Calculated properties

Compound; Space group; Case; Theory; Remark; Result
oxygen vacancy in a stack of a-Al₂O₃ between two TiN(001) electrodes; -; 5.3 Å from the electrode's outer plane at interface 2, in the amorphous Al2O3, at a site bonded to 3 Al, 8.6×10¹³ per cm²; DFT-r2SCAN; one site in one model; "charge state at the electrode Fermi level 0.00 e; minimum Al–Al separation across the vacancy 2.67 Å"
a shorted capacitor of wurtzite Al0.67Sc0.33N (0001) between Ti-ended TiN(111) electrodes; -; 8 cation planes thick, ordered alloy with zigzag chains of the rarer cation, at -1% biaxial strain, rock-salt TiN strained to fit the film, abrupt single-domain model, planes counted from the interface that the polarization points away from; r²SCAN+rVV10; "not checked against measurements; the electrode is strained by up to 6.5%"; "mean Bader charge per cation in cation plane 7 2.22 e; mean Bader charge per cation in cation plane 8 1.75 e"
elementary step CH₃Cl* → CH₃* + Cl* at the N/Ti-terminated (100) surface of TiN; -; -; optB88-vdW//rev-vdW-DF2; "the same calculation in rev-vdW-DF2 missed its lab check; a structure isn't fully relaxed"; "activation barrier relative to the adsorbed reactant 0.33 eV; apparent activation energy relative to the gas-phase reactant -0.20 eV"
low-density amorphous InGaZnO₄ (4.75 g/cm³); -; O atom (bonded to 1 In, 1 Ga and 1 Zn at 1.85 to 2.11 Å), defect-free, quenched sample 4; HSE06 on r²SCAN geometries; "such values missed their lab check; a learned potential made the glass"; ¹⁷O quadrupole coupling C_Q (eQV_zz/h) 3.22 MHz
reaction RuCp2* + O* → Ru(Cp)* + cyclo[CH(O)CHCHCHCH]* on Ru(10-11); -; -; rev-vdW-DF2; "this method missed its lab check; the path may rise further; only an estimate, as no saddle converged"; activation energy E_a (reference: reactants adsorbed separately) 1.27 eV
bare Cu(100) following bromine adsorption, 15.8 × 10¹⁴ cm⁻² Br added; -; 1.01 nm² cell; r²SCAN+rVV10; a rebuilt layer, which a real surface needn't reach; "mean Bader charge of lifted surface Cu bonded to 4 Br from the added atoms, before modification -0.02 e; mean net Bader charge after modification, lifted surface Cu atoms bonded to 4 added Br atoms 0.59 e"
diamond cubic Si; Fd-3m; B on Si's site next to Bi on Si's site, charge 0, atom: Si with 3 Si at 2.34 Å and 1 Bi at 2.64 Å, 2.6 Å from the defect; r²SCAN ΔSCF; "such values missed their lab check; one k-point can split like atoms by about 0.3 eV; the frozen core may make Si's shifts 10 to 20% too large"; "Si 2p binding energy shift with respect to the pristine bulk 0.14 eV; Si 2p BE shift due to initial-state effects, relative to the perfect lattice 0.25 eV; ΔE_B(Si 2p) due to final-state effects (vs. the pristine host) -0.11 eV"
V_O–2H complex near the a-SiO₂/a-InGaZnO₄ interface in model 2; -; 3.2 Å into the amorphous InGaZnO4 from interface 1; HISS; "one site in one model; a nearby site is lower; a lower state of another sort isn't counted; a lower structure may be missing; the passivant doesn't stay bonded at the defect; not checked against measurements"; E_b relative to 2 free H atoms (positive if bound), at fixed charge q = +2 6.32 eV
gas-phase reaction BBr3 → BBr2 + Br; -; -; PBE0-D3(BJ); -; "B-Br bond distance to the departing ligand in the reactant complex 1.894 Å; total Mayer-Wiberg bond order to the leaving ligand 1.24; relaxed force constant of the cleaved bond, before cleavage 291 N/m; q_Bader(LG), reactant (LG = leaving group) -0.56 e; electronic dissociation energy with fragments kept at their geometries in the reactant 426 kJ/mol"
amorphous In-Ga-Zn oxide (In:Ga:Zn = 4:2:3); -; "O atom (bonded to 1 In, 1 Ga and 2 Zn; 3.14 Å from the defect) at an O vacancy (charge 0; the missing O was bonded to 2 In and 2 Ga; nearest metals Ga at 1.5 Å, Ga at 1.9 Å, In at 2.4 Å, In at 2.5 Å and Zn at 3.5 Å)"; HSE06 on r²SCAN geometries; "such values missed their lab check; a learned potential made the glass; it may ionize in a larger cell"; ¹⁷O quadrupole coupling C_Q (eQV_zz/h) 4.11 MHz
sinoite (Si₂ON₂); -; substitutional P on the O site; DFT-HSE06; not checked against measurements; q_min (lowest stable charge state) -1 e
amorphous gallium-zinc oxide (2:1 Ga:Zn); -; O atom (bonded to 2 Ga and 2 Zn at 1.89 to 2.20 Å), defect-free, quenched sample 2; LAK on r²SCAN geometries; "such values missed their lab check; a learned potential made the glass"; ¹⁷O quadrupole coupling C_Q (eQV_zz/h) 2.83 MHz
dried amorphous SiO2, with strained, exposed Si and 1.4 free OH per nm²; -; "F atom (in FXe; bonded to Xe; accepting an H bond from O) of reacted XeF2 (split into FXe (on O) and F (on Si)), coverage 0.69 per nm²"; r²SCAN+rVV10; "one small patch, and a learned potential made the glass; the surface is metastable, as it has a lower form; other products may be lower"; "bond length d(F-Xe) 2.05 Å; H···A hydrogen-bond length (accepted from O) 1.78 Å; height above the topmost non-hydrogen atom of the adsorbate-free surface 1.7 Å"
amorphous Si₂₈B₆P₄O₇₅ (BPSG, 3 B : 2 P : 14 Si); -; reaction Si-O + H2O → Si-OH + H-O of one molecule with one Si-O bond, at one 1.64 Å bond picked as typical, with the attacked Si bonded to 4 O, and the leaving O to 2 Si at an angle of 128° to the bond; PBE0-D3(BJ) on r²SCAN+rVV10 geometries; "not checked against measurements; the glass is a bond-switching model"; encounter complex energy relative to the infinitely separated molecule and glass -0.43 eV
Cu_6 on clean TiC(100); -; unreacted with the surface; DFT-PBEsol; the same calculation in r2SCAN+rVV10 missed its lab check; energy of the heaped or upright form less the flat-lying form 0.28 eV
elementary step CH₂CHCC* → CHCHCC* + H* at the Al/Rh-terminated (110) surface of RhAl; -; -; harmonic transition-state theory on optB88-vdW//rev-vdW-DF2; the same calculation in rev-vdW-DF2 missed its lab check on barriers; "log10(k_f/s⁻¹) at 200 °C 6.1; log10(k_f/s⁻¹) at 300 °C 7.2; log10(k_f/s⁻¹) at 400 °C 7.9; log10 k_b (s⁻¹ per site, unit coverages) at 300 °C 7.8"